Calculated properties

Y₅AuSb₂ [Pnma, #62] by r²SCAN+rVV10 -> Vzz(Au) 14.2 ×10²¹ V/m², electric field gradient asymmetry η at the gold nucleus 0.84, magnitude of e²qQ/h at the Au site 188 MHz, highest ν_NQR(Au) 105 MHz
o-Zr₃N₄ by HSE06 + spin-orbit coupling -> intrinsic a-axis thermopower at 900 K 1131 uV/K, intrinsic Sbb(900 K) -412 uV/K, intrinsic c-axis thermopower at 900 K 271 uV/K
BaS₃(001)/SnO₂(100) by r²SCAN+rVV10 -> separation work 0.94 J/m^2, smallest cross-interface atomic separation 2.61 Å, interface dipole Δ -0.74 eV
hexagonal CdS(0001)A/PbS(111) by r²SCAN+rVV10 -> separation work 0.64 J/m^2, smallest cross-interface atomic separation 2.57 Å, interface dipole Δ 0.60 eV
Ni₂Pd₅Au₅ [C2/m, #12] by r²SCAN + spin-orbit coupling -> magnetocrystalline anisotropy K 0.058 MJ/m³, magnetic anisotropy ΔE 0.034 meV per magnetic atom
YIrGa₃ [Pm3̄m, #221], 193Ir Mössbauer resonance by DFT-r2SCAN -> iridium quadrupole splitting Δ 1.81 mm/s, Vzz(Ir) 11.7 ×10²¹ V/m², electric field gradient asymmetry η at the iridium nucleus 0.00
InTeSe [P2₁/c, #14] by r²SCAN+rVV10 shifted to the HSE06 gap -> optical absorption coefficient for vertical transitions at a wavelength of 589 nm 52 per μm
La2Ti2O7 [P21], Nb on Ti's site, site 2a at 0.42 0.55 0.17, in the growth that favours it most by r²SCAN with HSE06 band edges (remark: further charges may be stable) -> E_form (EF at midgap) -1.54 eV